Calculated properties

When BaCoSi2 (Pmmn) is calculated with DFT (r2SCAN), the ΔEf is -0.5 eV/atom.
We ran RPBE on the (110) surface of TiFeCoAl (F-43m) and found that its RPBE E_ads(N2, molecular) is -1.29 eV.
We ran DFT (r2SCAN) on the (101) surface of FeCoSi2 (P21) and found that its vacuum work function is 5.0 eV.
When the (1 1 1) surface plane of GaSc3O (Pm-3m) is calculated with DFT (r2SCAN), the surface energy per unit area is 1.4 J/m².
We ran DFT (r2SCAN) on Al2Cu2Se3S (C2) and found that its net magnetization is 0.0 μB/atom.
When GeS3 (P2_1/m) is calculated with r2SCAN+rVV10, the bulk modulus is 20 GPa.
When CuAg2NaTe2 (C2/m) is calculated with DD-r2SCANH with spin-orbit coupling, the DD-r²SCANH Eg(min. direct) − Eg(fundamental) is 0.05 eV.
When MgBiSe2I (C2/m) is calculated with DFT (r2SCAN), the ΔEf is -0.9 eV/atom.
When ScB3O6 (C2) is calculated with DFT (r2SCAN), the bulk modulus is 80 GPa.
We ran r2SCAN+rVV10 on In15MnSb8P8 (C2) and found that its theoretical density is 5.30 g/cm³, its ΔE vs. competing phases is 57 meV atom⁻¹, its E_coh is 3.17 eV/atom and its electronic DOS g(EF) is 0.12 per eV per atom.
When Hf3LaN4 (R-3m) is calculated with DFT (r2SCAN), the cell volume per atom is 13 Å³ per atom.
When V3BO6 (Pnma) is calculated with r2SCAN+U, the shear modulus μ is 102 GPa and the elastic modulus (E) is 262 GPa.
We ran DFT (r2SCAN) on the (1 1 0) surface plane of MoTa2Ti (F-43m) and found that its vacuum work function is 4.6 eV.
We ran the study of a defect (r2SCAN, against HSE06's band edges, with one trapped carrier's self-interaction removed) on a lithium interstitial in B-niobium(V) oxide (C2/c) and found that its formation energy of the interstitial with the Fermi level at midgap, referenced to the pure element is -3.64 eV.
When a tantalum-on-silver substitution in Ag2GeSeS2 (Cmc2_1) is calculated with r2SCAN, against HSE06's band edges, the EC − ED is 0.64 eV, the acceptor ionization energy is 1.40 eV and the deepest defect level measured from the nearest band edge is 0.73 eV.
When the (1 0 0) surface plane of orthorhombic samarium chromite (on: cation) is calculated with r2SCAN+U (remark: with the H2O split), the E_ads(H2O) on a metal or metalloid ion is -2.23 eV.